DFT results

We ran r2SCAN on CsTaAsPO8 (space group Cm, No. 8) (remark: doubtful: the cell and its end members may not have kept one structure) and found that its energy relative to the composition-weighted average of CsTaP2O8 and CsTaAs2O8 in their C2/m forms is 4.643 meV atom⁻¹.
When the hafnium nitride Hf2N (space group P-3m1, No. 164) is calculated with HSE06, the near-Fermi-level density of states (DOS, window half-width ≈ 0.4 eV) is 0.478 states/eV per atom.